Simulation summary

Crystal, Symmetry, Case, Method, Remark, Result, lab value
CoFe, Pm-3m, "(110) surface, 9.9 Å film", PBE+D2, -, D(E) averaged from about 0.2 eV below to about 0.2 eV above E_F 0.610 states/eV per atom; near-E_F spin polarization -53.70 %; maximum atom-resolved spin moment 2.853 μ_B, -
InGaAs2, Pm, "neutral As interstitial, 32-atom cell, from the pure elements", DFT (PBE), doubtful: it includes the strain energy of another functional's geometry, energy of formation 2.7 eV, -
(110) β-cobalt aluminide surface, -, 16.1 Å film, MEAM (force field), -, surface formation energy 1.8 J m⁻², -
triclinic In2Ga3AlSb6, P1, "neutral In_Sb defect (site 1 of 6), 24-atom cell, from the pure elements", DFT (PBE), doubtful, energy of formation 1.1 eV, -
ZrTi4N5, R-3m, -, r2SCAN meta-GGA, -, lattice parameter a 3.045 angstrom; unit-cell edge length c 37.34 angstrom, -
orthorhombic PtPdSi2, Pmc21, -, PET-OMAD-S (machine-learned potential), -, ΔH_f -0.7 eV atom⁻¹, -
(10-10) hexagonal Ta2NbN3 surface, P-62c, 9.1 Å film, DFT-LDA, -, vacuum work function 4.6 eV, -
(0001) rh-indium oxide surface, -, 9.7 Å film, DFT (PBE), -, conduction band minimum below the vacuum level 5.0 eV, In2O3 (Ia-3): electron affinity 4.5 eV